Computed values

gaseous In(CH2Ph)Cl2, name: (benzyl)dichloroindium
functional: ωB97X-D3(BJ)
net Hirshfeld charge on the In atom: 0.61 e
Hirshfeld charge on the benzyl ligand: -0.06 e
Hirshfeld charge on each Cl atom: -0.28 e

gaseous In(CF3)3, name: tris(trifluoromethyl)indium
functional: ωB97X-D3(BJ)
net Hirshfeld charge on the In atom: 0.60 e
Hirshfeld charge on each trifluoromethyl ligand: -0.20 e

gaseous InHI2, name: hydridodiiodoindium
functional: ωB97X-D3(BJ)
net Hirshfeld charge on the In atom: 0.45 e
net Hirshfeld charge on the H atom: -0.10 e
Hirshfeld charge on each I atom: -0.17 e

gaseous In(OiPr)3⁻, doublet, anion of: triisopropoxoindium
functional: ωB97X-D3(BJ)
net Hirshfeld charge on the In atom: 0.40 e
Hirshfeld charge on each isopropoxo ligand: -0.47 e
Hirshfeld atomic spin population of indium: 0.69
Hirshfeld spin population on each isopropoxo ligand: 0.10

gaseous InMe(OMe)⁺, singlet, cation of: methoxo(methyl)indium
functional: ωB97X-D3(BJ)
net Hirshfeld charge on the In atom: 1.03 e
Hirshfeld charge on the CH₃ ligand: 0.09 e
methoxo ligand charge (Hirshfeld): -0.12 e

gaseous InMe2F⁻, doublet, anion of: fluorodimethylindium
functional: ωB97X-D3(BJ)
net Hirshfeld charge on the In atom: 0.16 e
Hirshfeld charge per methyl ligand: -0.34 e
net Hirshfeld charge on the F atom: -0.48 e
Hirshfeld atomic spin population of indium: 0.73
Hirshfeld spin population per CH3 ligand: 0.12
Hirshfeld atomic spin population of fluorine: 0.03

gaseous InF3(NHMe2)⁻, doublet, anion of: (dimethylamine)trifluoroindium
functional: ωB97X-D3(BJ)
net Hirshfeld charge on the In atom: 0.33 e
Hirshfeld charge on each F atom: -0.45 e
Hirshfeld charge on the dimethylamine ligand: 0.03 e
Hirshfeld atomic spin population of indium: 0.74
Hirshfeld Nα − Nβ for each F atom: 0.09
Hirshfeld spin population on the dimethylamine ligand: 0.01

gaseous In(CF3)2⁺, singlet, cation of: bis(trifluoromethyl)indium
functional: ωB97X-D3(BJ)
net Hirshfeld charge on the In atom: 0.94 e
Hirshfeld charge on each trifluoromethyl ligand: 0.03 e